{"formula": "m-hafnium oxide", "case": "pair made of S substituting for O and Ca substituting for Hf, charge +1, spin 1/2, on the O site with 3 Hf at a mean 2.08 Å, about C1 symmetry, nucleus: Ca with 6 O at 2.15 to 2.42 Å and 1 S at 2.68 Å, part of the defect, 2.68 Å from the atom with the most spin", "xc": "DD-PBE0 on HSE06 geometries", "remark": "this charge is never the stable one", "quadrupole coupling eQVzz/h of ⁴³Ca [MHz]": -3.34, "net spin on the atom (in its Voronoi cell) [electrons]": 0.020}